Hf₂P₃I₃ [#6] (under biaxial strain of -0.8% in the (001) plane) was studied in PBE+D3(BJ), where its longest distance from Hf to its first shell of neighbours equals 2.554 Å and its strain normal to the (001) plane equals 0.623 %.
Within PBEsol, VFeSi (vanadium iron silicide) [#216] is found to have a lowest optical phonon at the zone centre (negative if imaginary) of 244.8 cm⁻¹.
Zn₃InGaO₆ (zinc indium gallium oxide) [#160] (-1.5% strain applied along the [0001] axis) was studied in PBE+D3(BJ), where its hole mass (harmonic mean over directions) equals 0.921 m_e.
Fe₂CoNi intermetallic [#123] (uniaxial strain ∥ [001]: +1%, transverse dimensions constant) was studied in PET-OMat-S (machine-learned potential), where its energy relative to the unstrained cell equals 0.788 meV/atom and its uniaxial stress, positive in tension equals 2.204 GPa.
Within PBEsol, trigonal YOF (under biaxial strain of +1.2% in the (0001) plane) is found to have a hole mass (harmonic mean over directions) of 2.525 m_e, an energy relative to the unstrained cell of 1.911 meV/atom and a mean in-plane stress, positive in tension of 2.891 GPa.
CaNi₄O₈ (calcium nickel oxide) [#166] was studied in PET-OMat-S (machine-learned potential), where its volume equals 12.1 Å³ per atom.
CaZnRh₄O₈ (calcium zinc rhodium oxide) [#216] was studied in MACE-MPA-0 (machine-learned potential) (remark: without LO-TO splitting), where its highest zone-center phonon frequency equals 572 cm⁻¹.
Ge₃Ga₂Te₆ [#160] (under biaxial strain of +1% in the (0001) plane) was studied in rev-vdW-DF2, where its strain normal to the (0001) plane equals -1.220 %.
KRbBrI [#123] was studied in PBE, where its formation energy equals -1.70 eV per atom.
Experimentally, Cu (Fm-3m) has a bulk modulus of 137.8 GPa. Within WC, fcc Cu is found to have a bulk modulus of 177 GPa.
Within EAM (force field), Pd4FePt3 [I4/mmm] is found to have a bulk modulus of 255 GPa.
Within LAK, wurtzite BN is found to have a lowest optical phonon at the zone centre (negative if imaginary) of 494.5 cm⁻¹.